DFT results

Q: What does r²SCAN on r²SCAN+rVV10 geometries give for a surface Mo atom (bonded to 10 Mo, and to C of the adsorbate; 0.1 Å above the adsorbate-free surface's top heavy atom; one of 2 alike) beside reacted tricarbonyl(2,3-dimethylbutadiene)ruthenium (split into C8H10O2Ru (on Mo) and CO (on Mo)) on bare Mo(110) (coverage 0.89 per nm²) (remark: other products may be lower)?
A: The ground-state QTAIM charge of Mo is 0.27 e and the Bader atomic charge q(Mo) in the core-hole final state, hole charge counted is -0.20 e.